Q: What does transition-state theory on rev-vdW-DF2//r²SCAN+rVV10 (no better than guessing on published processes) give for the initial uptake of (benzene)(1,3-cyclohexadiene)ruthenium after the inhibitor bis(dimethylamino)dimethylsilane (100 Pa; a full layer wherever it stays) on bare Ru(0001) versus methylated amorphous SiO$_2$ (SiOCH model) with 2.8 Si-CH$_3$ per nm² and 1.4 OH per nm² (precursor supplied at 10 Pa) (remark: this method missed its lab check on sticking probabilities; first steps on ideal surfaces, not a film's selectivity; one patch of a glass that a learned potential made; the slab may have a lower form; this approach missed its lab check on selectivity; uptake on Ru(0001) may be too high; uptake on SiOCH may be too low)?
A: The log10(R_Ru(0001)/R_SiOCH) for uptake at 150 °C is 18.1, the log10(R_Ru(0001)/R_SiOCH) for uptake at 250 °C is 14.8 and the log10(R_Ru(0001)/R_SiOCH) for uptake at 350 °C is 13.5.